Calculated properties

- WTa4GeB2 (I4/mcm): r2SCAN meta-GGA stiffness coefficient c11 509 GPa, stiffness coefficient c12 141 GPa, stiffness coefficient c13 164 GPa, stiffness coefficient c33 438 GPa, stiffness coefficient c44 207 GPa, stiffness coefficient c66 161 GPa
- CoTiP2O8 (P-1): r2SCAN+U stiffness coefficient c24 1.7 GPa, stiffness coefficient c25 6.5 GPa, stiffness coefficient c26 1.0 GPa, stiffness coefficient c34 2.3 GPa, stiffness coefficient c35 -9.2 GPa, stiffness coefficient c36 3.5 GPa